Calculated properties

Q: What does WC give for PdZr₂Si₂ (#71) (P = 6 GPa)?
A: The average DOS within approximately ±0.2 eV of the Fermi level is 0.612 states/eV per atom.

Q: What does DFT-r2SCAN give for Bi₂Sr₃ (#164)?
A: The energy relative to the R3̄ phase is 23.13 meV per atom.

Q: What does DFT-r2SCAN give for Pb5Sn2Se2Te5 (R3m) (at 1 GPa)?
A: The length of lattice vector a is 4.485 Å, the c is 76.89 Å, the calculated density is 7.698 g/cc, the nearest-neighbor distance averaged over all atoms is 3.139 Å, the shortest center-to-vertex distance in the Sn coordination polyhedron is 3.046 Å and the maximum distance from Sn to its first-shell neighbors is 3.169 Å.

Q: What does DFT-r2SCAN give for InMg₂SrGe (#107)?
A: The mean atomic volume is 25.4 A^3/atom.